Computed values

compound; space group; system; experimental value; theory; remark; result
ZrFeP; Pnma, #62; -; -; r2SCAN meta-GGA; -; "Zr RMS displacement per axis at 0 K 0.033 angstrom; Fe RMS displacement per axis at 0 K 0.042 angstrom; P RMS displacement per axis at 0 K 0.044 angstrom"
LiGaCl3; Pnma, #62; -; -; r2SCAN meta-GGA; -; "vibrational free energy F_vib at T = 50 K 31 meV/atom; vibrational free energy F_vib at T = 100 K 27 meV/atom; vibrational free energy F_vib at T = 200 K 6 meV/atom; vibrational free energy F_vib at T = 298 K -25 meV/atom; vibrational free energy F_vib at T = 600 K -162 meV/atom; vibrational free energy F_vib at T = 1000 K -404 meV/atom"
permingeatite (Cu3SbSe4); -; -; -; PBEsol with spin–orbit coupling; -; "temperature coefficient of resistivity at 300 K 0.35 % per K; specific electrical resistance at 77 K 12 micro-ohm cm; current-weighted average electron MFP ⟨ℓ⟩ at 300 K 7.0 nm; Drude momentum relaxation time at 300 K 16 fs; electronic part of the thermal conductivity at 300 K derived from the electrical resistivity via the W–F law 12 W/m·K; unscreened plasma energy ħω_pl 2.2 eV"
CuP2; P21/c; at 300 K; -; r2SCAN meta-GGA; -; "frequency at which the normalised accumulated lattice thermal conductivity for 100 nm crystallites reaches 50% 57 1/cm; frequency at which the normalised accumulated lattice thermal conductivity for 100 nm crystallites reaches 90% 177 1/cm"
Sr7Hf(BO3)6; R-3, #148; electrons; -; HSE06 with spin–orbit coupling; -; "S (900 K, doping 1e+18 cm⁻³) -575 μV K⁻¹; S (900 K, doping 1e+19 cm⁻³) -378 μV K⁻¹; S (900 K, doping 1e+20 cm⁻³) -190 μV K⁻¹; S (900 K, doping 1e+21 cm⁻³) -51 μV K⁻¹"
La3AuSnS7; P6_3, #173; holes; -; r2SCAN with spin–orbit coupling; -; "S (300 K, doping 1e+18 cm⁻³) 540 μV K⁻¹; S (300 K, doping 1e+19 cm⁻³) 344 μV K⁻¹; S (300 K, doping 1e+20 cm⁻³) 170 μV K⁻¹; S (300 K, doping 1e+21 cm⁻³) 67 μV K⁻¹"
double perovskite Ba2MgUO6; -; holes; -; r2SCAN with spin–orbit coupling; The holes are so heavy that they may hop rather than move in bands, which the calculation assumes; "maximum PF/τ at 300 K 26 ×10¹⁰ W/(m K² s); maximum PF/τ at 600 K 26 ×10¹⁰ W/(m K² s); maximum PF/τ at 900 K 26 ×10¹⁰ W/(m K² s)"
Hg2ZnS3; Cmc2_1, #36; -; -; HSE06 with spin–orbit coupling; -; relaxation-time-normalized electrical conductivity of the undoped crystal at 900 K 0.0025 ×10¹⁸ per Ω m s
Mo2C; Pnnm; -; "Mo2C (hexagonal, P63/mmc): resistivity 41 μΩ cm (single crystal, along c, approximate, annealed at 2200 C for 4 h); Mo2C (phase not stated): resistivity 71 μΩ cm"; r2SCAN meta-GGA; -; "resistivity at 300 K with current parallel to a 16 micro-ohm cm; resistivity ρb at T = 300 K 28 micro-ohm cm; ρ (I ∥ c) at 300 K 26 micro-ohm cm"
BiCuO3; P2_1/c, #14; temperature: 600 K; -; r2SCAN meta-GGA; -; "grain-interior phonon thermal conductivity parallel to a at 100 nm grain size 1.5 W/m·K; lattice contribution to the thermal conductivity along b within one grain of size 100 nm 1.9 W/m·K; κL along c in a single 100 nm grain 0.84 W/m·K"
thulium oxysulfide; P-3m1, #164; temperature: 300 K; -; r2SCAN meta-GGA; -; "phononic part of the thermal conductivity for heat flow along the crystallographic a axis 18 W/m·K; lattice thermal conductivity κl in the b direction 18 W/m·K; lattice thermal conductivity κl in the c direction 12 W/m·K"
Zn2ScSbO6; R3, #146; electrons; -; r2SCAN with spin–orbit coupling; -; "S (300 K, doping 1e+18 cm⁻³) -357 μV K⁻¹; S (300 K, doping 1e+19 cm⁻³) -171 μV K⁻¹; S (300 K, doping 1e+20 cm⁻³) -49 μV K⁻¹"
AgCuSc2O4; P-6m2; -; -; r2SCAN meta-GGA; -; "electron Fröhlich coupling constant 1.52; Eb (electron polaron) 106 meV; polaronic electron mass 1.3 m_0; dimensionless Fröhlich hole–phonon coupling constant 3.48; mean polar LO phonon energy 69 meV"
monoclinic barium bismuthate; C2/m, #12; electrons; -; r2SCAN with spin–orbit coupling; The undoped crystal's own electrons and holes change the coefficient by 10 μV/K or more up to 10¹⁸ per cm³ at 300 K, up to 10¹⁹ at 600 K and up to 10²⁰ at 900 K, and the second set's often at heavier doping and lower temperature too. Those values hang on the gap, and on giving electrons and holes the same relaxation time. r2SCAN usually makes a gap too narrow. HSE06 gives these bands a gap of 0.59 eV; "S (600 K, doping 1e+18 cm⁻³) -80 μV K⁻¹; S (600 K, doping 1e+19 cm⁻³) -167 μV K⁻¹; S (600 K, doping 1e+20 cm⁻³) -136 μV K⁻¹"
NaCu2NbS4; Ama2, #40; -; -; r2SCAN meta-GGA; -; "powder d_eff 6.29 pm/V; maximum second-order NLO coefficient d for co-polarized fundamental and SH waves 9.45 pm/V; Miller coefficient 0.115 pm/V"
Ag6GeO4(SO4); I41/amd; electrons; -; HSE06 with spin–orbit coupling; -; "S (300 K, doping 1e+18 cm⁻³) -429 μV K⁻¹; S (300 K, doping 1e+19 cm⁻³) -236 μV K⁻¹; S (300 K, doping 1e+20 cm⁻³) -79 μV K⁻¹"